Simulation summary

With PBEsol ΔSCF on r²SCAN geometries, we obtain for a pair made of F substituting for O and Mg substituting for Sc in cubic Sc2O3 in Ia-3 (charge 0, on the Sc site with 6 O at 2.12 Å, atom: Sc with 5 O at 2.05 to 2.15 Å and 1 F at 2.17 Å, 2.2 Å from the defect) (remark: such values missed their lab check, which had only other elements) a Sc 2p core-level shift relative to the same site in the perfect crystal of 0.19 eV and a Sc 2p binding energy minus its site-averaged value in the defect-free lattice of 0.17 eV.
With PBEsol ΔSCF on r²SCAN geometries, we obtain for a pair made of As substituting for Si and Sc substituting for Si in 4H-SiC in P63mc (4H polytype, charge 0, on the Si site with 4 C at 1.89 to 1.90 Å and the Si site with 4 C at 1.88 to 1.89 Å, atom: Sc with 4 C at 2.10 to 2.17 Å, part of the defect) (remark: such values missed their lab check, which had only other elements) a Sc 2p core-level binding energy shift relative to substitutional Sc on the Si site in charge state -1 of 0.40 eV.